Calculated properties

compound	space group	system	method	remark	conduction band minimum below the vacuum level [eV]
ordered InP0.4As0.6(11-20) surface	No. 160	8.6 Å film	PBE	-	4.1
ordered Ga0.75In0.25N(0 1 0) surface	No. 8	6.6 Å film	PBE	-	4.5
Al2AsN(0 1 0) surface	No. 8	3.6 Å film	r2SCAN	-	3.1
CrMoO5S	No. 6	two-dimensional structure, 1 layer	r2SCAN+rVV10	doubtful	6.4